Calculated properties

Calculations on one impact of a neutral 35 eV Ar atom on freestanding monolayer h-BN (incident along the normal, aimed at a point 0.1 Å from the highest B atom, on a line that passes 0.10 Å from B at the top and 1.38 Å from N at the top, slab at 0 K) with r2SCAN molecular dynamics (remark: not checked against measurements; one trajectory, not a mean) yield a number of broken bonds remaining in the slab of 0.00.

With r2SCAN molecular dynamics, we obtain for one impact of a neutral 50 eV Ar atom on fluorinated monoclinic HfO2(-111), with 18.3 F per nm², after adding 6.1 HF per nm² (normal incidence, aimed 0.1 Å from the highest Hf atom, on a line passing 1.11 Å from an F 1.6 Å above the top and 1.72 Å from an F 1.2 Å above the top, slab at 0 K) (remark: not checked against measurements; a longer run might end differently; one trajectory, not a mean) a N_broken, slab bonds still broken between remaining atoms after relaxing of 5 and a number of new bonds in the slab between the atoms that remain, after relaxing of 5.

With r2SCAN molecular dynamics, we obtain for one impact of a neutral 25 eV Ne atom on NH₂- and NH-containing a-Si₃N₄ in a rearranged atomic configuration (impacting along the normal, with in-plane distances of 1.12 Å from N (4.2 Å below the surface top) and 0.41 Å from Si (5.2 Å below the surface top), at 0 K) (remark: not checked against measurements; one trajectory, not a mean; a learned potential made the glass) a number of broken bonds remaining in the slab of 0.00.

Calculations on one impact of a neutral 50 eV Ar atom on Si₀.₅Ge₀.₅(100)-p(2×2) (clean, buckled dimers) (normal incidence, impact parameter 0.80 Å to a topmost Ge and 1.81 Å to a second Ge 1.5 Å below the top, T = 0 K) with r2SCAN molecular dynamics (remark: not checked against measurements; not converged with the k-mesh; one trajectory, not a mean) yield a N_broken, slab bonds still broken between remaining atoms after relaxing of 20 and a number of new bonds in the slab between the atoms that remain, after relaxing of 24.

With r2SCAN molecular dynamics, we obtain for one impact of a neutral 50 eV Ar atom on (2×1)-O phase on Mo(110), with half a monolayer of O in threefold hollow sites (incident along the normal, on a line that passes 0.97 Å from Mo 0.1 Å below the top and 1.70 Å from Mo at the top, slab at 0 K) (remark: not checked against measurements; a longer run might end differently; one trajectory, not a mean) a N_broken, slab bonds still broken between remaining atoms after relaxing of 3 and a number of new bonds in the slab between the atoms that remain, after relaxing of 3.